Calculations on zinc incorporated on the aluminum sublattice (Zn_Al) (site 2 of 4) in ordered AlTe0.5Se0.5 (space group P3m1) (1 out of 16) with mBJ (remark: doubtful: the moment doesn't fit the electron count, so bands are partly filled on this k-mesh) yield a M_tot per cell of 0.792 Bohr magnetons and a largest single-site spin moment (m_max) of 0.061 Bohr magnetons.

Calculations on chlorine incorporated on the oxygen sublattice (Cl_O) (6-fold site) in Ca4F2O3 (space group C2/m) (1 out of 9) with r²SCAN+D3(BJ)-ATM yield a calculated widest band gap in the vicinity of the Fermi level of 3.449 eV and a calculated energy gap between occupied and unoccupied states of 0.279 eV.

With SOGGA, we obtain for the (100) face of Cu2HfS3 (space group P21/m) (18.1 Å thick film) (remark: doubtful: it includes the strain energy of another functional's geometry) a surface energy σ of 0.31 J m-2.

With hybrid DFT (HSE06), we obtain for a neutral In vacancy in InAl4P5 (space group I-4m2) (50-atom cell) a calculated widest band gap in the vicinity of the Fermi level of 1.232 eV, a calculated energy gap between occupied and unoccupied states of 0.000 eV, a M_tot per cell of 1 Bohr magnetons and a largest single-site spin moment (m_max) of 0.103 Bohr magnetons.